TASK on r2SCAN+rVV10 geometries predicts that 2H-WS2 (P63/mmc) with a substitutional Fe_W density of 7.7×10²⁰ cm⁻³ (4.17% of the W sublattice) (bulk layered crystal, periodic array of neutral dopants, at the pristine r2SCAN+rVV10 lattice, dopant on a -6m2 site, spin-orbit coupling not included) (remark: not checked against measurements; another form is close in energy, and other methods may prefer it; the valence band edge is ill-defined) has a theoretical ⟨EIB⟩ − EV of the lowest majority-spin gap impurity band of 0.34 eV, a theoretical lower band edge of the lowest impurity band in the majority-spin channel inside the gap, above the valence-band top of 0.27 eV, a theoretical top of the lowest impurity band in the majority-spin channel in the band gap, measured from the valence band maximum of 0.43 eV, an occupancy f of the lowest majority-spin impurity band (IB) in the gap of 0.0 %, a Fe contribution to the lowest impurity band within the band gap, majority-spin channel of 6 % and a percentage of the lowest majority-spin in-gap impurity band on the neighbors of Fe of 14 %. LAK on r2SCAN+rVV10 geometries predicts that HfS2 (P-3m1) with V on 4.17% of the Hf sites (6.2×10²⁰ cm⁻³) (bulk layered crystal, periodic array of neutral dopants, at the undoped r2SCAN+rVV10 lattice, no spin-orbit coupling) (remark: not checked against measurements) has a theoretical ⟨EIB⟩ − EV of the lowest majority-spin gap impurity band of 0.14 eV, a theoretical lower band edge of the lowest impurity band in the majority-spin channel inside the gap, above the valence-band top of 0.08 eV, a theoretical top of the lowest impurity band in the majority-spin channel in the band gap, measured from the valence band maximum of 0.20 eV, an occupancy f of the lowest majority-spin impurity band (IB) in the gap of 50 %, a V contribution to the lowest impurity band within the band gap, majority-spin channel of 71 % and a percentage of the lowest majority-spin in-gap impurity band on the neighbors of V of 14 %.